{"compound": "FePb2C6N6", "space_group": "P-3", "system": "sheet, 2 layers", "method": "DFT-HSE06", "EA [eV]": 0.70}
{"compound": "rubidium lithium selenide RbLiSe", "space_group": "P4/nmm", "system": "(100)-oriented surface, 20.5 Å thick film", "method": "SCAN", "EA [eV]": 1.40}